MS-PBEl run on tantalum tungsten molybdenum nitride Ta2W2MoN5 in P-6m2, no. 187, Zr atom occupying a Ta lattice site (Zr_Ta), 1 of 8 replaced (remark: doubtful: it includes the strain energy of another functional's geometry) finished: substitutional energy = -1.23 eV
HSE06 run on intermetallic TaMoRhCo in Fmmm, no. 69 finished: atomic volume = 14.0 Å^3/atom
PET-MAD-S 1.6 (machine-learned potential) run on ZnGeO3 ilmenite, Si atom occupying a Zn lattice site (Si_Zn), 1 of 8 replaced finished: substitutional energy = 1.14 eV
SevenNet-l3i5 (machine-learned potential) run on scandium aluminum telluride Sc3AlTe6 in R-3, no. 148 finished: Voigt–Reuss–Hill shear modulus = 19.21 GPa, Hill Young's modulus E_H = 49.12 GPa, elastic modulus C11 = 61.21 GPa, elastic modulus C12 = 23.34 GPa, elastic modulus C13 = 26.17 GPa, elastic modulus C33 = 58.78 GPa
rev-vdW-DF2 run on tantalum tungsten selenide TaWSe4 in P-6m2, no. 187, neutral antisite W on the Se sublattice (W_Se) (next to 3 W), 24-atom supercell finished: near-Fermi-level density of states (DOS, window half-width ≈ 0.4 eV) = 0.516 states/eV per atom
BEEF-vdW run on intermetallic LaAl4 in I4/mmm, no. 139, neutral B at an interstitial site (B_i), 25-atom supercell finished: near-Fermi-level density of states (DOS, window half-width ≈ 0.4 eV) = 0.462 states/eV per atom
LDA run on silver tin selenide AgSn4Se5 in I4/m, no. 87, (110) face, 13.0 Å thick film (remark: doubtful: it includes the strain energy of another functional's geometry) finished: γ_surf = 0.50 J m⁻²
r2SCAN run on MgSc3In in Cmcm, (010) surface, 10.3 Å film finished: average distance from each atom to its closest neighbor = 3.042 Å, geometric slab thickness excluding atomic radii = 7.772 Å, minimum atomic pair distance r_min = 3.029 Å
HSE06 run on CdZn5S5Se in Cm, no. 8, neutral Zn-site vacancy (V_Zn) (site 2 of 5), 36-atom supercell (remark: doubtful: the run may have ended in a false, metastable or unconverged electronic or spin state) finished: calculated occupied-unoccupied gap = 0.000 eV
HISS run on intermetallic TiCoNi4Al4 in Cm, no. 8, (010) face, 4.1 Å thick film finished: calculated band gap = 0.00 eV
r2SCAN run on AgBS2 in R3c, no. 161 finished: Voigt–Reuss–Hill shear modulus = 8.62 GPa, Hill Young's modulus E_H = 23.77 GPa, elastic modulus C11 = 67.58 GPa, elastic modulus C12 = 36.19 GPa
HSE06 run on KInIBr2 in P1 finished: mean nearest-neighbour (NN) distance of bromine for a coordination number of 4 = 3.211 Å
vdW-DF3-opt2 run on intermetallic VMo in Pm-3m, no. 221, (110) face, 6.4 Å thick film finished: γ_surf = 3.11 J m⁻²
r2SCAN run on Ta3Nb4Rh in P4/mmm finished: atomic volume = 17.5 Å^3/atom
LDA run on WSnS4 in Pmmn, sheet, 1 layer finished: formation enthalpy = -0.44 eV per atom
r²SCAN+D3(BJ)-ATM run on palladium aluminum germanide Pd7AlGe2 in I4/mmm, no. 139, (100) face, 6.0 Å thick film finished: calculated band gap = 0.00 eV
PBE0 run on tungsten aluminum oxide WAlO4 in C2/m, no. 12 finished: calculated largest energy gap near the Fermi level = 3.103 eV, calculated occupied-unoccupied gap = 3.103 eV
vdW-DF-C09 run on intermetallic HfNi8 in I4/mmm, no. 139, (100) face, 7.6 Å thick film finished: near-Fermi-level density of states (DOS, window half-width ≈ 0.2 eV) = 1.658 states/eV per atom, DOS spin polarization near E_F = -60.04 %, maximum site-projected spin moment = 0.617 μ_B
r²SCAN+SOC run on intermetallic Zr4IrPt in P4/mcc, no. 124, neutral Pt interstitial (Pt_i), 24-atom supercell, referenced to the pure elements (remark: doubtful: it includes the strain energy of another functional's geometry) finished: defect formation enthalpy ΔH_f = 0.44 eV
PBEsol run on Pd9NiIn2 in P4/mmm, Cu substituting for Pd (site 3 of 4), 1 in 18 (remark: doubtful) finished: DOS spin polarization near E_F = -14.97 %, net spin magnetic moment per cell = 1.776 μ_B, maximum site-projected spin moment = 0.460 μ_B
HSE06 run on strontium scandium bismuth sulfide Sr2Sc2Bi2S in I4/mmm, no. 139, neutral S-site vacancy (V_S), 35-atom supercell finished: near-Fermi-level density of states (DOS, window half-width ≈ 0.4 eV) = 0.767 states/eV per atom
PBEsol run on intermetallic Sr2Rh, (111)-oriented film, ≈8 Å thick, Sr → Na substitution at the outermost Sr sites finished: electron affinity χ = 2.68 eV
r2SCAN run on intermetallic Y2HfRh2 in P4/mbm, no. 127, (100) face, 10.4 Å thick film finished: average distance from each atom to its closest neighbor = 2.712 Å, geometric slab thickness excluding atomic radii = 9.464 Å, minimum atomic pair distance r_min = 2.568 Å
r2SCAN run on intermetallic IrNi5 in C2/m, no. 12, neutral antisite Ir on the Ni sublattice (Ir_Ni) (site 1 of 3), in the iridium-rich limit, using a cell of 36 atoms finished: defect formation enthalpy ΔH_f = 0.10 eV